DFT results

a-InGaO (In:Ga = 3:1), O atom (bonded to 4 In; 3.58 Å from the defect) at an O vacancy holding two H (charge +2; as one H on metal and a hydroxyl; the missing O was bonded to 4 In; nearest metals In at 2.2 Å, In at 2.2 Å, In at 2.2 Å, In at 2.7 Å and In at 3.8 Å) / r2SCAN meta-GGA (remark: such values missed their lab check; a learned potential made the glass) / quadrupole coupling C_Q of ¹⁷O: -0.97 MHz / field-gradient asymmetry η: 0.45
N-segregated Rh(111)/TiN(001) coincidence interface, 1 solute per 1.00 nm², 16:11 surface unit cell match, twist angle 4.3°, TiN strain 2.4% and -0.8% / GGA-PBEsol (remark: the same calculation in r2SCAN missed its lab check; an idealized interface, with no sites tried inside the TiN) / Rice-Wang change in the work of separation per solute atom (negative if embrittling) (solute on the Rh fracture surface): -1.13 eV